DFT results

| Formula | Space group | Theory | Remark | Result |
|---|---|---|---|---|
| In₂Mg₇Ni₂ | Immm | r2SCAN | - | C44 41.4 GPa; C55 41.1 GPa; C66 28.7 GPa |
| BiMg₁₄Zn | Amm2 | r2SCAN | - | C11 75.1 GPa; C12 23.7 GPa; C13 27.5 GPa; C22 67.2 GPa; C23 30.6 GPa; C33 66.0 GPa |
| BiCa₅Pd₂ | I4/mcm | r2SCAN | - | C11 63.9 GPa; C12 29.1 GPa; C13 28.8 GPa; C33 43.7 GPa; C44 22.7 GPa; C66 20.0 GPa |
| C₁₂H₁₃N₃O₃ | P1̄ | r2SCAN+rVV10 | - | C45 0.4 GPa; C46 -1.0 GPa; C56 -0.5 GPa |
| Ca₂CuZn | Amm2 | r2SCAN | - | C44 21.0 GPa; C55 18.9 GPa; C66 19.2 GPa |
| Pr3GeO5(PO4) | P21/c | r2SCAN | - | C44 48.4 GPa; C55 37.3 GPa; C66 58.3 GPa; C15 -12.0 GPa; C25 -9.5 GPa; C35 -28.8 GPa |
| AgFe2S3 | P21/c | r2SCAN | - | C11 90.2 GPa; C12 38.5 GPa; C13 47.9 GPa; C22 59.1 GPa; C23 35.6 GPa; C33 81.9 GPa |
| O₅Sr₂W | C2/c | r2SCAN | - | C44 84.4 GPa; C55 56.5 GPa; C66 33.0 GPa; C15 8.7 GPa; C25 -3.2 GPa; C35 -29.0 GPa |
| Al₃Ba₄Ga₂ | C2/m | r2SCAN | - | C11 43.2 GPa; C12 11.7 GPa; C13 9.9 GPa; C22 62.5 GPa; C23 16.7 GPa; C33 35.4 GPa |
| Al₂MgTe₄ | P4̄2m | r2SCAN+rVV10 | - | C11 53.1 GPa; C12 37.2 GPa; C13 23.8 GPa; C33 45.9 GPa; C44 20.5 GPa; C66 32.6 GPa |
| AlCNd₃ | Pm3̄m | r2SCAN | - | C11 135 GPa; C12 33.6 GPa; C44 46.8 GPa |
| C4H8Br2CdN8 | P21/c | r2SCAN+rVV10 | - | C44 14.1 GPa; C55 14.0 GPa; C66 6.4 GPa; C15 -6.6 GPa; C25 -3.4 GPa; C35 -17.8 GPa |
| HfSc₄ | Cmmm | r2SCAN | - | C44 25.6 GPa; C55 39.6 GPa; C66 43.4 GPa |
| Fe₂InY₂ | Cmmm | r2SCAN | - | C11 103 GPa; C12 58.8 GPa; C13 54.6 GPa; C22 115 GPa; C23 43.8 GPa; C33 92.8 GPa |
| MnPd6Cu5 | Cmmm | r2SCAN | - | C44 103 GPa; C55 102 GPa; C66 17.2 GPa |
| Bi₄O₁₂Ti₃ | C2/m | r2SCAN | - | C11 208 GPa; C12 51.6 GPa; C13 58.5 GPa; C22 228 GPa; C23 67.6 GPa; C33 132 GPa |
| Ba₄Nb₂O₁₂Te | R3m | r2SCAN | - | C11 217 GPa; C12 75.2 GPa; C13 60.0 GPa; C33 166 GPa; C44 47.4 GPa; C14 18.1 GPa |
| Cs₂CuF₆ | I4/mmm | r2SCAN | elastically unstable | C11 29.1 GPa; C12 13.2 GPa; C13 14.4 GPa; C33 29.1 GPa; C44 7.4 GPa; C66 -11.8 GPa |
| CoS₄Ta | Pmn2₁ | r2SCAN+rVV10 | - | C44 5.3 GPa; C55 13.8 GPa; C66 54.2 GPa |
| Hf2V2C3 | C2/m | r2SCAN | - | C11 380 GPa; C12 126 GPa; C13 146 GPa; C22 442 GPa; C23 76.6 GPa; C33 423 GPa |
| Gd₈O₈Sn₃ | C2/m | r2SCAN | - | C11 151 GPa; C12 66.4 GPa; C13 56.5 GPa; C22 161 GPa; C23 60.5 GPa; C33 141 GPa |
| La4AsTe2S | P2/m | r2SCAN+rVV10 | - | C46 24.6 GPa |
| Mg3In2Sn3 | Immm | r2SCAN | - | C11 72.2 GPa; C12 39.7 GPa; C13 33.6 GPa; C22 65.7 GPa; C23 46.1 GPa; C33 55.7 GPa |
| C₁₀H₁₄B₂Cl₄MnN₂O₄ | P1̄ | r2SCAN+rVV10 | - | C45 11.8 GPa; C46 -6.1 GPa; C56 -3.1 GPa |